## gas-phase reaction Ge(dmap)2 + H2O → Ge(OH)(dmap) + Hdmap, dmap: 1-dimethylamino-2-propoxo
transition-state theory on ωB97M(2)//PBE0-D3(BJ) results
remark: not checked against measurements; the barrier from the reactants' complex may be much higher
common logarithm of the pseudo-unimolecular rate constant in s⁻¹ at 200 °C with the co-reactant at 100 Pa: -4.7
common logarithm of the pseudo-unimolecular rate constant in s⁻¹ at 300 °C with the co-reactant at 100 Pa: -3.6
common logarithm of the pseudo-unimolecular rate constant in s⁻¹ at 400 °C with the co-reactant at 100 Pa: -2.7